r²SCAN run on rhombohedral Sr2LaF7 (R3m) finished: formation enthalpy = -4.28 eV/atom
r2SCAN+rVV10 shifted to the HSE06 gap run on monoclinic Rb2B2S7 (C2/c) finished: refractive index (589 nm, 11° from c) = 1.98, refractive index along the b axis at 589 nm = 1.99, refractive index for 589 nm light polarised at an angle of 44° to the a-axis = 2.32
r2SCAN shifted to the HSE06 gap run on Ba4SrO5 (I4/m) finished: E_onset (direct absorption, α = 1/μm) = 3.73 eV, calculated excess of the optical onset over the energy gap = 0.24 eV, E_onset (direct absorption, α = 10/μm) = 4.86 eV, coefficient of direct absorption for 589 nm light = 0.00 per μm, ideal solar conversion efficiency of a 0.5 micron thick PV cell without phonon-assisted absorption = 0.5 %
r2SCAN+rVV10 run on triclinic TlInP2Se6 (P-1) finished: shortest P–Se bond length = 2.14 Å, shortest In–Se bond length = 2.71 Å, shortest Tl–Se bond length = 3.21 Å
r2SCAN+U run on triclinic V2O3F3 (P1) finished: formation enthalpy = -2.66 eV/atom
r²SCAN run on tetragonal La2Rh2Au (P4/mbm) finished: formation enthalpy = -0.78 eV/atom
r2SCAN+rVV10 run on orthorhombic Ba2CdThTe5 (Cmc21) finished: mean net atomic charge of Ba from Bader analysis = 1.42 e, mean net atomic charge of Cd from Bader analysis = 0.52 e, mean net atomic charge of Th from Bader analysis = 2.04 e, mean net atomic charge of Te from Bader analysis = -1.08 e
r2SCAN+U run on monoclinic Fe4O(PO4)2 (P21/c) finished: calculated bandgap energy = 2.54 eV
r2SCAN+rVV10 run on rhombohedral YInSe3 (R3m) finished: density of states effective mass for electrons = 0.20 m0, effective conduction band density of states (300 K) = 2.2e+18 per cm³, energy separation to the next conduction band = 2.40 eV, valence-band hole effective mass = 0.95 m0, density-of-states mass md* for holes = 1.9 m0, effective density of states in the valence band at 300 K = 6.6e+19 per cm³
HSE06 run on monoclinic KLiZrSe3 (P21/m) finished: calculated bandgap energy = 1.74 eV
r²SCAN run on triclinic InNpO4(OH)2 (P-1) finished: mean Bader basin volume V_Bader of In = 11.7 Å3, mean Bader basin volume V_Bader of Np = 13.5 Å3, mean Bader basin volume V_Bader of O = 14.5 Å3, mean Bader basin volume V_Bader of H = 2.3 Å3
r2SCAN+rVV10 run on monoclinic Na3Mn2Te4 (C2/c) finished: shortest Mn–Te bond length = 2.67 Å, shortest Na–Te bond length = 3.13 Å